Simulation summary

* La12Ga20O47Se (P1), (1-11) surface: DFT (r2SCAN) surface energy 1.10 J/m²
* Sr4GaSb (Pnma), (111) surface: r²SCAN+rVV10 surface energy 0.67 J/m²
* Te5O4F22 (1 0 1) surface (I4_1/a, No. 88): r²SCAN+rVV10 surface energy 0.11 J/m²
* Al3CuAs2Te2 (0 0 1) surface (P-4m2, No. 115): DFT (r2SCAN) (remark: may be polar) surface energy 1.03 J/m²
* RuMo2Nb3 (0 0 1) surface (P4/mmm, No. 123): DFT (r2SCAN) surface energy 2.65 J/m²
* Ba2CuO2Br (R-3m), (10-17) surface: r²SCAN+rVV10 surface energy 0.55 J/m²
* Ag3Pd2Y3 (11-21) surface (P-62m, No. 189): r²SCAN+rVV10 surface energy 1.25 J/m²
* Al4GeSb2Se (I-42m), (101) surface: r²SCAN+rVV10 surface energy 0.82 J/m²
* CuBaTe2 (1 1 0) surface (P2_1/c, No. 14): DFT (r2SCAN) surface energy 0.28 J/m²
* Y2CS (10-11) surface (P6_3/mmc, No. 194): DFT (r2SCAN) (remark: may be polar) surface energy 1.41 J/m²
* SnMgCu2Se4 (1 1 0) surface (I-4, No. 82): r²SCAN+rVV10 surface energy 0.88 J/m²
* CoBi17Y6O36 (1 1 -1) surface (P1, No. 1): DFT (r2SCAN) (remark: may be polar) surface energy 0.47 J/m²
* Lu2CoAl3 (P63/mmc), (10-10) surface: DFT (r2SCAN) surface energy 1.48 J/m²
* ZrHf3O8 (2 0 1) surface (P-4m2, No. 115): DFT (r2SCAN) surface energy 1.19 J/m²
* CdAg2GeSe4 (1 0 2) surface (I-4, No. 82): r²SCAN+rVV10 surface energy 0.50 J/m²
* purple plague (Al2Au), (1 1 1) surface plane: DFT (r2SCAN) surface energy 1.21 J/m²
* Fe11Co5 (P4/mmm), (101) surface: DFT (r2SCAN) surface energy 2.68 J/m²
* CuIrB (0 1 0) surface (Fdd2, No. 43): DFT (r2SCAN) surface energy 2.02 J/m²
* ZrHfN (1 1 0) surface (Pmn2_1, No. 31): DFT (r2SCAN) surface energy 2.42 J/m²
* Ge5Te6 (2 0 -1) surface (C2/m, No. 12): DFT (r2SCAN) surface energy 0.21 J/m²
* Hf2Ti3N4 (P-3m1), (10-13) surface: DFT (r2SCAN) surface energy 1.67 J/m²
* VMo2O6 (P42/mnm), (211) surface: DFT (r2SCAN) surface energy 1.24 J/m²
* NaAgGeO3 (P212121), (001) surface: DFT (r2SCAN) surface energy 0.60 J/m²
* CuNd2KS4 (1 3 0) surface (Cmcm, No. 63): r²SCAN+rVV10 surface energy 0.60 J/m²